gas-phase ion-pair formation e⁻ + tBuCHO → (CH3)2CCHO⁺ + CH3⁻ + e⁻, parent molecule: 2,2-dimethylpropanal by ωB97M-V//ωB97X-D3(BJ) (remark: not checked against measurements) => thermochemical threshold Eth(0 K) 11.25 eV
gas-phase dissociative ionization e⁻ + Cu(acac)(CNMe) → Cu(CNMe) + acac⁺ (rearranged) + 2 e⁻, CNMe: methyl isocyanide, acac: acetylacetonato by r2SCAN-D4//ωB97X-D3(BJ) (remark: not checked against measurements) => thermochemical threshold Eth(0 K) 12.96 eV
gas-phase dissociative electron attachment e⁻ + CH2NHMe → NHMe + CH2⁻, parent molecule: methylaminomethyl radical by B2GP-PLYP-D3(BJ)//ωB97X-D3(BJ) (remark: not checked against measurements) => thermochemical threshold Eth(0 K) 3.64 eV
e + Ni(CO)3(OH2) → CO + Ni(CO)2(OH2)+ + 2e (dissociative ionization, gas phase) by ωB97M-V//ωB97X-D3(BJ) (remark: not checked against measurements; far from the other functionals; the double hybrid and the other functionals disagree) => thermochemical threshold Eth(0 K) 7.43 eV
gas-phase dissociative ionization e⁻ + TaF5(SMe2) → TaF5⁺ + Me2S + 2 e⁻ by B2GP-PLYP-D3(BJ)//ωB97X-D3(BJ) (remark: not checked against measurements) => thermochemical threshold Eth(0 K) 14.47 eV
dissociative (e,2e) reaction of gas-phase MoH2Cl3 leading to neutral MoH2Cl2 and the Cl⁺ ion by r2SCAN-D4//ωB97X-D3(BJ) (remark: not checked against measurements) => thermochemical threshold Eth(0 K) 16.41 eV
the gas-phase dissociative electron attachment e⁻ + TaF5(NHMe2) → TaF4(NHMe2)⁻ (as loosely held pieces) + F by r2SCAN-D4//ωB97X-D3(BJ) (remark: not checked against measurements) => thermochemical threshold Eth(0 K) 5.62 eV
gas-phase dissociative ionization e⁻ + ZrCl3(acac) → ZrCl3 + acac⁺ (rearranged) + 2 e⁻, acac: acetylacetonato by ωB97M-V//ωB97X-D3(BJ) (remark: not checked against measurements) => thermochemical threshold Eth(0 K) 13.42 eV
the gas-phase dissociative ionization e⁻ + AsCl2(NHtBu) → AsCl2⁺ + NHtBu + 2 e⁻ by ωB97M-V//ωB97X-D3(BJ) (remark: not checked against measurements) => thermochemical threshold Eth(0 K) 11.42 eV
dissociative electron ionisation of isolated C2F5COF (products: CF2CFO, CF3⁺, 2 e⁻), parent molecule: pentafluoropropionyl fluoride by PBE0-D3(BJ)//ωB97X-D3(BJ) => thermochemical threshold Eth(0 K) 12.36 eV
dissociative (e,2e) reaction of gas-phase NiOBr leading to neutral NiBr and the O⁺ ion by ωB97M-V//ωB97X-D3(BJ) (remark: not checked against measurements; the double hybrid and the other functionals disagree) => thermochemical threshold Eth(0 K) 16.91 eV
gas-phase dissociative electron attachment e⁻ + FeCpCl(CO)2 → FeCp(CO)2⁻ + Cl by B2GP-PLYP-D3(BJ)//ωB97X-D3(BJ) (remark: not checked against measurements; the double hybrid and the other functionals disagree) => thermochemical threshold Eth(0 K) 0.05 eV